Simulation summary

r2SCAN predicts that PdGd (Pm-3m) has a total magnetic moment per atom of 0.00 Bohr magnetons per atom.

r2SCAN gives TiHf2N3(110) (I4/mmm) a surface energy of 1.60 J m⁻².

r2SCAN predicts that PdNb31N32 (Pm-3m) has an enthalpy of formation of -1.05 eV per atom.

a learned potential, on slabs that it relaxed and DFT didn't predicts that Cs2In7Sb (P4mm) has a Wulff-averaged surface energy from slabs optimized by a machine learning interatomic potential without DFT relaxation of 0.53 J m⁻², a percentage area of the dominant form in the equilibrium habit, from slabs optimised with a machine-learned interatomic potential and not DFT of 18 %, a Wulff shape flatness (MLIP-relaxed slabs, no DFT relaxation) of 1.13, a Wulff shape elongation (MLIP-relaxed slabs, no DFT relaxation) of 1 and a sphericity Ψ of the Wulff construction from slabs optimized with a machine-learned interatomic potential and not with DFT of 0.97.

r2SCAN predicts that Al15Si8SbSe8 (C2) (temperature: 300, carriers: holes, doping: 19) has a p-type power factor anisotropy at 300 K (AMSET, best-axis peak over worst-axis value at the same doping) of 2.6, a peak p-type ZT at 300 K with an assumed lattice thermal conductivity of 0.26, a hole deformation potential of 1.4 eV, an optical dielectric constant (AMSET input) of 9.8 and a DC dielectric constant specified in the AMSET settings of 13.1.

r2SCAN gives the (021) surface of CuBe15O16 (Cm) a surface energy of 1.38 J m⁻².

r2SCAN predicts that Hf2OsRh (Fm-3m) has a total magnetic moment per atom of 0.00 Bohr magnetons per atom.

HSE06 predicts that CdInSbTe (Pmn21) (carriers: holes) has a minimum effective mass of holes over all directions at the HSE06 level of 0.18 m₀, a mh* in the heaviest direction (HSE06) of 0.79 m₀, an assured DOS mass md* for holes from HSE06 of 0.34 m₀, a p-type Fermi surface complexity factor calculated with the HSE06 hybrid functional of 1.1, an assured HSE06 complexity factor for holes of 1.1 and a smallest HSE06 direct gap between the top two valence bands near the band edge of 0.08 eV.

r2SCAN predicts that V_Ga^0 in GaP (gallium monophosphide) has a vacancy-induced change in total magnetic moment of 1.95 μ_B.

HSE06 predicts that InSc3O (Pm-3m) has a calculated bandgap energy of 0.00 eV.

r2SCAN+rVV10 predicts that Sc7As2Te2(010) (Imm2) has a surface energy of 0.99 J m⁻².

HSE06 predicts that Ba4Au7BF32 (P1) has a calculated direct gap Eg^dir of 4.71 eV and a bandgap calculated with spin–orbit coupling (SOC) of 4.53 eV.

r2SCAN predicts that Zr2ScSi2(210) (P4/mbm) has a surface energy of 1.98 J m⁻².

r2SCAN gives Bi2MgTiO6 (bismuth magnesium titanate) (R3) a density ρ of 7.72 g/cc, a formation energy ΔEcp relative to the most competing phases of 14 meV atom⁻¹ and an energy of cohesion of 5.05 eV per atom.

r2SCAN+U predicts that Ni2CdTeO6 (R3) has a density ρ of 6.66 g/cc and a formation energy ΔEcp relative to the most competing phases of 8 meV atom⁻¹.

r2SCAN predicts that IrSnSe(001) (Pbca) has a surface energy of 1.06 J m⁻².